DFT results

Task: estimate the PBE result for MgCdW2O6 (Pmn21) (remark: doubtful: the average over energy may be far from the value at the Fermi level itself, and can even change the other way).
Answer: density of states within about 0.4 eV of the Fermi energy 0.362 states/eV per atom

Q: What does PBEsol give for MgCdZnO3 (P-3m1) (P-3m1 order with 33% unlike pairs)?
A: The average volume per atom is 11 A^3/atom.

Q: What does LAK give for Zr2HfO6 (P-3m1) (on the lattice of Zr2TiO6)?
A: The electron effective mass is 0.92 m0.

Task: estimate the PBEsol+D3 result for Sb (Fm-3m).
Answer: density of states within about 0.2 eV of the Fermi energy 0.673 states/eV per atom and mean Fermi velocity ⟨v_F⟩ 14.39 10⁵ m/s